According to PET-OMAD-S+D3(BJ) (machine-learned potential), a 2D sheet of bismuth tellurium iodide [P3m1, #156] (layer count 2) has a cleavage energy of 0.52 J/m². According to PBE+D3(BJ), a 2D sheet of Sb4S5Se [Cm, #8] (layer count 2) has a cleavage energy of 0.37 J/m². According to PET-MAD-S 1.6+D3(BJ) (machine-learned potential), a 2D sheet of ZrPtS2Se2 [Pm, #6] (layer number N = 1) has a cleavage energy of 0.38 J/m². According to PBE+D3(BJ), a 2D sheet of InGaS2 [R3m, #160] (layer count 2) has a cleavage energy of 0.32 J/m². According to PBE+D3(BJ), a 2D sheet of HfZrSe2Te2 [Cm, #8] (layer number N = 1) has a cleavage energy of 0.47 J/m². According to SevenNet-l3i5+D3(BJ) (machine-learned potential), a 2D sheet of anhydrous lithium hydroxide [P4/nmm, #129] (layer count 2) has a cleavage energy of 0.46 J/m². At the PBE+D3(BJ) level, a 2D sheet of NbSSe [R3m, #160] (layer count 4) shows a cleavage energy of 0.62 J/m². According to SevenNet-0+D3(BJ) (machine-learned potential), a 2D sheet of MoSeTe [R3m, #160] (layer count 5) has a cleavage energy of 0.58 J/m².